Calculated properties

The Zr–Y complex (Zr_Hf–Y_Hf) in HfO₂ (space group Pca2₁) (charge +1, spin 1, about C1 symmetry, nucleus: Zr with 7 O at 2.03 to 2.26 Å, part of the defect, 4.37 Å from the atom with the most spin) was studied in DD-PBE0 on HSE06 geometries (remark: the electron may be partly the host's own; the isotropic part lacks core polarization), where its Zr-91 spin-dipolar hyperfine constant A_dip (A∥ = A_iso + 2A_dip) equals 0.07 MHz.